InGaZnO<sub>4</sub> in a low-density amorphous state at 5.53 g/cm³, O atom (neighbours Ga at 1.86 Å (which has 4 O), Zn at 1.94 Å (4 O), In at 2.32 Å (6 O), In at 2.40 Å (6 O)), defect-free quenched configuration #4 by DFT (r2SCAN) (remark: not checked against measurements; a learned potential made the glass) -> initial-state O 1s core-level binding energy shift relative to the O average in the defect-free film 0.02 eV